{"compound": "Hf3Sb4", "space_group": "No. 139", "method": "DFT (r2SCAN)", "crystal density [g cm⁻³]": 10.51, "mean nearest-neighbor separation [Å]": 2.953, "a-axis lattice constant [Å]": 3.800, "c-axis length [Å]": 22.38, "average distance from the Hf site to its first coordination shell [Å]": 3.198}
{"compound": "S2Se4Ta2Ti", "space_group": "No. 156", "method": "r²SCAN+D3(BJ)", "crystal density [g cm⁻³]": 6.694, "mean nearest-neighbor separation [Å]": 2.543, "a-axis lattice constant [Å]": 3.414, "c-axis length [Å]": 19.41, "mean distance between the titanium site and the 6 closest atoms [Å]": 2.462}
{"compound": "CsGeN", "space_group": "No. 129", "method": "hybrid DFT (HSE06)", "crystal density [g cm⁻³]": 3.411, "mean nearest-neighbor separation [Å]": 2.178, "a-axis lattice constant [Å]": 5.807, "c-axis length [Å]": 6.339, "average distance from the Ge site to its first coordination shell [Å]": 1.671}
{"compound": "BaSn2O5", "space_group": "C2/m", "method": "DFT (r2SCAN)", "crystal density [g cm⁻³]": 6.361, "mean nearest-neighbor separation [Å]": 2.098, "a-axis lattice constant [Å]": 17.97, "b [Å]": 4.090, "c-axis length [Å]": 9.862, "β (conventional cell) [deg]": 100.6}
{"compound": "Sc2InO", "space_group": "R-3m", "method": "DFT (r2SCAN)", "crystal density [g cm⁻³]": 5.438, "mean nearest-neighbor separation [Å]": 2.448, "a-axis lattice constant [Å]": 3.284, "c-axis length [Å]": 21.66, "mean distance between the oxygen site and the 6 closest atoms [Å]": 2.240}
{"compound": "Ni2Pd", "space_group": "No. 10", "method": "DFT (PBEsol)", "crystal density [g cm⁻³]": 10.39, "mean nearest-neighbor separation [Å]": 2.487, "a-axis lattice constant [Å]": 4.384, "b [Å]": 2.607, "c-axis length [Å]": 6.263, "β (conventional cell) [deg]": 92.68}
{"compound": "C16H4Cl4As4", "space_group": "No. 2", "method": "r²SCAN+D3(BJ)", "crystal density [g cm⁻³]": 2.474, "mean nearest-neighbor separation [Å]": 1.418, "a-axis lattice constant [Å]": 5.235, "b [Å]": 8.439, "c-axis length [Å]": 9.753, "mean distance between the arsenic site and the 2 closest atoms [Å]": 1.899}
{"compound": "AlAs2In3Sb2", "space_group": "No. 115", "method": "hybrid DFT (HSE06)", "crystal density [g cm⁻³]": 5.302, "mean nearest-neighbor separation [Å]": 2.661, "a-axis lattice constant [Å]": 4.393, "c-axis length [Å]": 12.41, "mean distance between the arsenic site and the 4 closest atoms [Å]": 2.600}
{"compound": "Bi2Hf6Zn", "space_group": "No. 189", "method": "DFT (r2SCAN)", "crystal density [g cm⁻³]": 13.13, "mean nearest-neighbor separation [Å]": 2.845, "a-axis lattice constant [Å]": 7.665, "c-axis length [Å]": 3.865, "average distance from the Hf site to its first coordination shell [Å]": 3.156}
{"compound": "O5V2", "space_group": "No. 55", "observed": "O5V2 (Pmmn): density 3.357 g/cm³", "method": "DFT (r2SCAN)", "crystal density [g cm⁻³]": 3.176, "mean nearest-neighbor separation [Å]": 1.697, "a-axis lattice constant [Å]": 4.861, "b [Å]": 12.11, "c-axis length [Å]": 3.231, "mean distance between the vanadium site and the 5 closest atoms [Å]": 1.825}
{"compound": "GdNiP2", "space_group": "No. 129", "method": "DFT (PBEsol)", "crystal density [g cm⁻³]": 7.147, "mean nearest-neighbor separation [Å]": 2.492, "a-axis lattice constant [Å]": 3.691, "c-axis length [Å]": 9.477, "average distance from the P site to its first coordination shell [Å]": 2.577}
{"compound": "La2OsFeSi4", "space_group": "Amm2", "method": "DFT (r2SCAN)", "crystal density [g cm⁻³]": 7.057, "mean nearest-neighbor separation [Å]": 2.558, "a-axis lattice constant [Å]": 4.114, "b [Å]": 4.248, "c-axis length [Å]": 17.13, "mean distance between the osmium site and the 4 closest atoms [Å]": 2.346}
{"compound": "GeSe", "space_group": "No. 221", "observed": "GeSe (orthorhombic, Pnma): density 5.6 g/cm³ (298 K)", "method": "DFT (r2SCAN)", "crystal density [g cm⁻³]": 6.077, "mean nearest-neighbor separation [Å]": 2.997, "a-axis lattice constant [Å]": 3.460, "mean distance between the germanium site and the 8 closest atoms [Å]": 2.997}
{"compound": "MoRh2Al5", "space_group": "Cm", "method": "DFT (r2SCAN)", "crystal density [g cm⁻³]": 6.265, "mean nearest-neighbor separation [Å]": 2.542, "a-axis lattice constant [Å]": 18.08, "b [Å]": 2.923, "c-axis length [Å]": 4.387, "β (conventional cell) [deg]": 93.42}
{"compound": "Ir4SnZn3", "space_group": "No. 139", "method": "DFT (r2SCAN)", "crystal density [g cm⁻³]": 15.68, "mean nearest-neighbor separation [Å]": 2.618, "a-axis lattice constant [Å]": 4.337, "c-axis length [Å]": 12.20, "mean distance between the iridium site and the 14 closest atoms [Å]": 2.827}
{"compound": "Ti2Fe2Co2AlGa", "space_group": "P-4m2", "method": "DFT (r2SCAN)", "crystal density [g cm⁻³]": 7.334, "mean nearest-neighbor separation [Å]": 2.491, "a-axis lattice constant [Å]": 4.072, "c-axis length [Å]": 5.761, "mean distance between the cobalt site and the 8 closest atoms [Å]": 2.494}
{"compound": "Hf2Si3Ti2", "space_group": "No. 12", "method": "DFT (r2SCAN)", "crystal density [g cm⁻³]": 7.678, "mean nearest-neighbor separation [Å]": 2.593, "a-axis lattice constant [Å]": 9.895, "b [Å]": 3.631, "c-axis length [Å]": 6.950, "β (conventional cell) [deg]": 111.6}
{"compound": "PtTe2", "space_group": "No. 14", "observed": "PtTe2 (moncheite, P-3m1): density 10.16 g/cm³", "method": "r²SCAN+rVV10", "crystal density [g cm⁻³]": 10.00, "mean nearest-neighbor separation [Å]": 2.662, "a-axis lattice constant [Å]": 4.060, "b [Å]": 6.355, "c-axis length [Å]": 6.485, "β (conventional cell) [deg]": 116.6}
{"compound": "ZrAgGe2", "space_group": "P4/nmm", "method": "DFT (r2SCAN)", "crystal density [g cm⁻³]": 7.921, "mean nearest-neighbor separation [Å]": 2.760, "a-axis lattice constant [Å]": 3.863, "c-axis length [Å]": 9.673, "mean distance between the silver site and the 8 closest atoms [Å]": 2.743}
{"compound": "Sr2Ni3O5", "space_group": "Immm", "method": "DFT (PBEsol)", "crystal density [g cm⁻³]": 6.060, "mean nearest-neighbor separation [Å]": 2.041, "a-axis lattice constant [Å]": 3.367, "b [Å]": 3.884, "c-axis length [Å]": 18.08, "average distance from the Ni site to its first coordination shell [Å]": 1.970}
{"compound": "As3B2In4Sb3", "space_group": "No. 115", "method": "DFT (r2SCAN)", "crystal density [g cm⁻³]": 5.735, "mean nearest-neighbor separation [Å]": 2.507, "a-axis lattice constant [Å]": 4.115, "c-axis length [Å]": 18.31, "mean distance between the boron site and the 4 closest atoms [Å]": 2.343}
{"compound": "CdPb2S4Sn", "space_group": "No. 160", "method": "hybrid DFT (HSE06)", "crystal density [g cm⁻³]": 6.584, "mean nearest-neighbor separation [Å]": 2.866, "a-axis lattice constant [Å]": 4.104, "c-axis length [Å]": 40.13, "mean distance between the sulfur site and the 6 closest atoms [Å]": 2.902}
{"compound": "Hg5Se4Te", "space_group": "No. 160", "method": "DFT (r2SCAN)", "crystal density [g cm⁻³]": 7.790, "mean nearest-neighbor separation [Å]": 2.693, "a-axis lattice constant [Å]": 4.434, "c-axis length [Å]": 54.32, "mean distance between the mercury site and the 4 closest atoms [Å]": 2.717}
{"compound": "Al4Ir3Pt", "space_group": "No. 166", "method": "DFT (r2SCAN)", "crystal density [g cm⁻³]": 13.33, "mean nearest-neighbor separation [Å]": 2.589, "a-axis lattice constant [Å]": 4.262, "c-axis length [Å]": 20.89, "average distance from the Ir site to its first coordination shell [Å]": 2.743}
{"compound": "Ca2ZnSn", "space_group": "Fm-3m", "method": "DFT (r2SCAN)", "crystal density [g cm⁻³]": 4.113, "mean nearest-neighbor separation [Å]": 3.260, "a-axis lattice constant [Å]": 7.529, "mean distance between the zinc site and the 8 closest atoms [Å]": 3.260}
{"compound": "AuNi3", "space_group": "No. 139", "method": "DFT (PBEsol)", "crystal density [g cm⁻³]": 12.84, "mean nearest-neighbor separation [Å]": 2.571, "a-axis lattice constant [Å]": 3.643, "c-axis length [Å]": 14.54, "mean distance between the gold site and the 12 closest atoms [Å]": 2.574}
{"compound": "SSnTe", "space_group": "No. 6", "system": "Pm order with 63% unlike pairs", "method": "r²SCAN+rVV10", "crystal density [g cm⁻³]": 5.457, "mean nearest-neighbor separation [Å]": 2.697, "a-axis lattice constant [Å]": 6.693, "b [Å]": 3.899, "c-axis length [Å]": 13.16, "β (conventional cell) [deg]": 99.27}
{"compound": "H46N2O2Si20Zn2", "space_group": "No. 2", "method": "HSE06+D3", "crystal density [g cm⁻³]": 1.301, "mean nearest-neighbor separation [Å]": 1.515, "a-axis lattice constant [Å]": 10.04, "b [Å]": 10.96, "c-axis length [Å]": 11.20, "average distance from the Si site to its first coordination shell [Å]": 1.587}
{"compound": "Cu5Nb4V", "space_group": "No. 123", "method": "DFT (r2SCAN)", "crystal density [g cm⁻³]": 8.582, "mean nearest-neighbor separation [Å]": 2.686, "a-axis lattice constant [Å]": 2.722, "c-axis length [Å]": 19.33, "mean distance between the copper site and the 12 closest atoms [Å]": 2.727}
{"compound": "antifluorite GeMg2", "space_group": "No. 225", "system": "+1% uniaxial strain along [001]", "observed": "unstrained GeMg2 (antifluorite, Fm-3m): density 3.08 g/cm³", "method": "hybrid DFT (HSE06)", "crystal density [g cm⁻³]": 3.088, "mean nearest-neighbor separation [Å]": 2.767, "shortest Mg–X distance (X in the first shell) [Å]": 2.767, "longest Mg–X distance (X = first-shell neighbor) [Å]": 2.767, "mean transverse strain ε_trans [%]": -0.155}
{"compound": "Hf2OPd", "space_group": "No. 63", "method": "DFT (r2SCAN)", "crystal density [g cm⁻³]": 13.29, "mean nearest-neighbor separation [Å]": 2.365, "a-axis lattice constant [Å]": 3.241, "b [Å]": 16.57, "c-axis length [Å]": 4.460, "mean distance between the oxygen site and the 6 closest atoms [Å]": 2.275}
{"compound": "Ni4Pb4Y3", "space_group": "No. 71", "method": "DFT (r2SCAN)", "crystal density [g cm⁻³]": 9.714, "mean nearest-neighbor separation [Å]": 2.761, "a-axis lattice constant [Å]": 4.417, "b [Å]": 7.138, "c-axis length [Å]": 14.43, "average distance from the Pb site to its first coordination shell [Å]": 2.899}